DFT results

| Crystal | Case | Theory | Remark | Result |
|---|---|---|---|---|
| Ge (Fd-3m) with B on 0.463% of the Ge sites (2.0×10²⁰ cm⁻³) | periodic array of neutral dopants, at the undoped r2SCAN lattice, no spin-orbit coupling, conduction band edge taken at L | TASK on r²SCAN geometries | not checked against measurements | depth of the Fermi level below the VBM (pristine host, same hole density, compensating jellium) 0.169 eV |
| a-SiO2 with an OH site density of 4.1 sites/nm² | reaction [C4H7O2]* + Ru(EtCp)2 → EtCp* + [C4H7O2]Ru(EtCp) (Ru(EtCp)2 = bis(ethylcyclopentadienyl)ruthenium) at a full inhibitor layer of butanoic acid (bound by nPrCOOH + OH* → C4H7O2* + H2O; 3.4 per nm²), less one molecule per cell,, 1.45 nm² surface unit cell | rev-vdW-DF2//r²SCAN+rVV10 | not checked against measurements; one patch of a glass that a learned potential made; the slab has a lower form | ΔE_r for forming the adsorbed products from the non-interacting reactants 1.99 eV; reaction energy from the separated reactants to the separated products 2.65 eV |